Computed values

Calculations on hexagonal Sc$_{3}$Mg$_{3}$Pt$_{2}$ (P$\bar{6}$2m) with r2SCAN meta-GGA yield an average volume per atom of 20.4 Å³/atom.
Calculations on a neutral vacant Ni site (VNi) in monoclinic CaNiGe$_{2}$O$_{6}$ (C2/c) with r²SCAN+U yield a total magnetic moment change ΔM upon vacancy formation of 4 μB.
With r2SCAN meta-GGA, we obtain for orthorhombic Hf$_{24}$PbSi$_{15}$ (Imm2) a shear modulus of 100 GPa and an elastic modulus of 244 GPa.
With DFT (PBEsol), we obtain for the (001) face of tetragonal Tc$_{5}$Si$_{3}$ (I4/mcm) a surface formation energy of 2.43 J/m².